DFT results

We ran SevenNet-0 (machine-learned potential) on W$_3$MoGeSi$_7$ (Imm2) and found that its energy of formation is -0.4 eV per atom.
We ran r2SCAN meta-GGA on SbScSe2Te (R3m) (remark: doubtful: it includes the strain energy of another functional's geometry) and found that its energy of formation is -0.9 eV per atom.
When TaMoB$_4$ (P$\bar{6}$m2) is calculated with PET-OMat-S (machine-learned potential), the energy of formation is -0.5 eV per atom.
We ran rev-vdW-DF2 on InGe2SbSe5 (P3m1) and found that its energy of formation is -0.3 eV per atom.
We ran PET-OMat-S (machine-learned potential) on PbSnTe$_2$ (R$\bar{3}$m) and found that its energy of formation is -0.4 eV per atom.
When HfZr$_3$Si$_2$Ge$_2$ (Pm) is calculated with vdW-DF-cx (remark: doubtful: it includes the strain energy of another functional's geometry), the energy of formation is -0.9 eV per atom.
We ran rev-vdW-DF2 on SrSnS3 (R3m) and found that its energy of formation is -0.9 eV per atom.
When In3GaP4 (Amm2) is calculated with DFT (PBEsol), the energy of formation is -0.2 eV per atom.
We ran revTPSS on CdSnZnO$_3$ (Pmm2) and found that its energy of formation is -1.1 eV per atom.
We ran DFT (PBE) on CaSn$_2$CdO$_4$ (Pm) and found that its energy of formation is -1.4 eV per atom.
We ran vdW-DF2 on LaYCo6Sn4 (P6/mmm) and found that its energy of formation is 0.1 eV per atom.
When Sc$_2$LuAlO$_6$ (P$\bar{6}$m2) is calculated with r2SCAN meta-GGA, the energy of formation is -3.5 eV per atom.
When In$_4$PSb$_3$ (P3m1) is calculated with SCAN (remark: doubtful: it includes the strain energy of another functional's geometry), the energy of formation is -0.2 eV per atom.
We ran DFT (PBE) on Mg2Zn3S4Se (R3m) and found that its energy of formation is -1.0 eV per atom.
When Zn4SSe3 (Cm) (Cm order with 46% unlike pairs) is calculated with PBE+D3(BJ) (remark: doubtful: it includes the strain energy of another functional's geometry), the energy of formation is -0.7 eV per atom.
We ran r2SCAN meta-GGA on NbS (P$\bar{6}$m2) and found that its energy of formation is -1.1 eV per atom.